1. dicobalt silicide in Fm3̄m: MS-B86bl calculated band gap 0.00 eV; vs observed: Co2Si (Pnma): band gap = 0 eV (metallic, no gap)
2. RbNaZn2As2 in P-3m1: GW (G₀W₀@HSE06) calculated band gap 1.31 eV
3. Cu₃TaS₃Te in R3m, [0001], [11̄00] shear strain component = +2.25%: r²SCAN calculated band gap 1.69 eV
4. TiCrSi₄C₆ in Pmm2: r2SCAN+SOC calculated band gap 0.00 eV
5. CsMgAgO₂ in Cmme: r2SCAN+D3(BJ) calculated band gap 1.77 eV
6. Cr₃Pd₂ in Fmmm: LDA calculated band gap 0.00 eV
7. YCd2 in P6/mmm: BEEF-vdW calculated band gap 0.00 eV
8. yttrium(III) selenide in P3̄m1: HSE06 calculated band gap 1.78 eV